Simulation summary

r²SCAN run on monoclinic yttrium oxysulphate in C2/c finished: hole self-trapping energy = 0.83 eV, depth of the self-trapped hole's level = 2.29 eV